ωB97M(2)//ωB97M-V run on gas-phase reaction Ge(OEt)2 → GeH(OEt) + MeCHO (remark: not checked against measurements; the saddle lies below the separated products) finished: activation enthalpy at 298 K (one step) = 150.5 kJ/mol
PBE0-D3(BJ)//ωB97X-D3(BJ) (ωB97X-V for some structures) run on gas-phase reaction MoOCl4 + SiF(OH)(OSiH3)2 → Mo(OSiF(OSiH3)2)(OH)Cl4, second reactant: a molecular model of a silanol beside a fluoride; surface modeled: silica (remark: not checked against measurements) finished: activation enthalpy at 298 K (from separated reactants, singlet path) = 81.3 kJ/mol
PBE0-D3(BJ)//ωB97X-D3(BJ) run on the gas-phase reaction Hf(CH3O)3Cp + Si(OH)(NH2)3 → Hf(OSi(NH2)3)(CH3O)3 + CpH, second reactant: a molecular model of a silanol on nitride; surface modeled: silicon nitride (remark: not checked against measurements; another of the model's groups binds in the highest saddle, which may lie too low) finished: activation enthalpy at 298 K (from separated reactants, singlet path) = 3.8 kJ/mol
ωB97M-V//PBE0-D3(BJ) run on gas-phase reaction CH2CHCHCCCH2 → CH2CHCCCCH + H2 (remark: this method missed its lab check on main-group barriers) finished: activation enthalpy at 298 K (one step) = 350.6 kJ/mol
ωB97M-V//ωB97X-D3(BJ) run on gas-phase oxidative addition Rh(acac) + N2H4 → Rh(acac)(NH2)2, acac: acetylacetonate (remark: this method missed its lab check on activation energies; a ground state's spin is unsure) finished: activation enthalpy at 298 K (from separated reactants, triplet path) = 20.1 kJ/mol
r2SCAN-D4//ωB97X-D3(BJ) run on gas-phase reaction HfCl4 + Si(OOH)(OSiH3)3 → Hf(OOSi(OSiH3)3)Cl3 + HCl, second reactant: a molecular model of a hydroperoxide; surface modeled: silica (remark: not checked against measurements; the saddle lies below the separated products; another of the model's groups binds in the highest saddle, which may lie too low) finished: activation enthalpy at 298 K (from separated reactants, singlet path) = -34.7 kJ/mol
CCSD(T)//PBE0-D3(BJ) run on gas-phase reaction W(OMe)6 + NH3 → W(NH2)(OMe)5 + MeOH (remark: not checked against measurements; the barrier from the reactants' complex may be much higher) finished: activation enthalpy at 298 K (one step, from separated reactants) = 85.2 kJ/mol
r2SCAN-D4//PBE0-D3(BJ) run on the gas-phase reaction SnH3(SiMe3) → SnH2 + SiHMe3 (remark: not checked against measurements) finished: activation enthalpy at 298 K (one step) = 112.6 kJ/mol